DFT results

| formula | symmetry | system | theory | remark | result |
|---|---|---|---|---|---|
| NbCs2ClI5 | I4mm | K_Cs defect, 25% K substitution | LDA | - | density of states within about 0.4 eV of the Fermi level 0.782 states/eV per atom |
| cubic perovskite FeBaO3 | - | As_Fe defect, 1 out of 7 | GGA-PBEsol | - | density of states within about 0.4 eV of the Fermi level 0.238 states/eV per atom; spin polarisation near the Fermi level -23.07 %; net spin moment of the cell 21.73 μB |
| Ni4MoTiSi9 | Cm | Co_Ni defect (site 4 of 4), 1 out of 12 | optPBE-vdW | - | density of states within about 0.4 eV of the Fermi level 0.431 states/eV per atom |
| GaInTi2 | P4/mmm | - | r²SCAN | - | density of states within about 0.4 eV of the Fermi level 0.681 states/eV per atom |
| D019 SnNi3 | - | Li_Ni defect, 1 out of 18 | vdW-DF3-opt2 | - | density of states within about 0.4 eV of the Fermi level 0.752 states/eV per atom |
| GaIn3Zr12 | P4/mmm | Zr_In^{0} defect (site 1 of 2), supercell size: 32 atoms | HISS | - | density of states within about 0.4 eV of the Fermi level 0.748 states/eV per atom |
| Ta3Li2N5 | C2/m | Nb_Ta defect (site 2 of 3), 8.33% Nb substitution | GGA-PBEsol | - | density of states within about 0.4 eV of the Fermi level 0.167 states/eV per atom |
| Sc2Zn2Sn | P4/mbm | neutral Sc-on-Zn antisite, 30-atom cell | GGA-PBEsol | - | density of states within about 0.4 eV of the Fermi level 0.611 states/eV per atom |
| La6NiSn2 | P31m | neutral Sn vacancy, 27-atom cell | r²SCAN | doubtful: the cells may differ in a second way, such as a distortion that only some of them made, so their differences needn't come from the stated change | density of states within about 0.4 eV of the Fermi level 1.053 states/eV per atom |
| Cr2NbWC3 | Cm | - | HSE06 | - | density of states within about 0.4 eV of the Fermi level 0.306 states/eV per atom; spin polarisation near the Fermi level -1.40 %; largest spin moment on one atom 2.360 μB |
| LaRhPdSbAs | P4/nmm | - | HSE06 | - | density of states within about 0.4 eV of the Fermi level 0.305 states/eV per atom |
| L12-ordered Pt3Co | - | Ga_Pt defect, 16.7% Ga substitution | GGA-PBEsol | - | density of states within about 0.4 eV of the Fermi level 1.194 states/eV per atom; spin polarisation near the Fermi level -50.24 %; net spin moment of the cell 4.377 μB; largest spin moment on one atom 1.689 μB |
| Mn3CrTa2 | R-3m | W_Ta defect, 1 out of 8 | r²SCAN+rVV10 | doubtful | density of states within about 0.4 eV of the Fermi level 0.741 states/eV per atom; spin polarisation near the Fermi level 20.44 %; net spin moment of the cell 18.77 μB; largest spin moment on one atom 2.296 μB |
| Ta4Nb4AsP7 | Cm | - | GGA-PBEsol | - | density of states within about 0.4 eV of the Fermi level 0.208 states/eV per atom |
| Al8CoHf2 | P4/mmm | Vac_Al^{0} defect (site 1 of 3), supercell size: 33 atoms | r²SCAN | - | density of states within about 0.4 eV of the Fermi level 0.325 states/eV per atom |
| Ca4Mg3 | R-3 | neutral Ca-on-Mg antisite, 28-atom cell | AM05 | - | density of states within about 0.4 eV of the Fermi level 0.947 states/eV per atom |